{"formula": "KLaTe2", "sg": "No. 166", "case": "native tellurium interstitial", "xc": "r²SCAN+rVV10 with HSE06 band edges", "remark": "further charges may be stable", "emission FWHM at 300 K for hole capture in charge state -2 [eV]": 0.43}
{"formula": "rhombohedral LiNbO3", "sg": "No. 161", "case": "aluminum atom occupying a lithium lattice site", "xc": "r²SCAN with HSE06 band edges", "remark": "further charges may be stable", "emission FWHM at 300 K for hole capture in charge state +1 [eV]": 0.63}
{"formula": "defect chalcopyrite Ga2Te4Zn", "case": "neodymium atom occupying a zinc lattice site", "xc": "r²SCAN+rVV10 with HSE06 band edges", "emission FWHM at 300 K for hole capture in charge state 0 [eV]": 0.34}
{"formula": "PrOBr", "sg": "P4/nmm", "case": "Zr on Pr's site", "xc": "r²SCAN+rVV10 with HSE06 band edges", "emission FWHM at 300 K for hole capture in charge state 0 [eV]": 0.51}